Task: estimate the r2SCAN meta-GGA result for Co4Ir3 (space group R-3m).
Answer: volume 12.6 Å³/atom